According to RPBE, diffusion of the pair of substitutional As and a vacancy on Si sites along the (211) twin boundary in C11b MoSi2 (remark: not checked against measurements) has a segregation energy from the same defect in bulk MoSi2 (negative if bound) of -0.77 eV.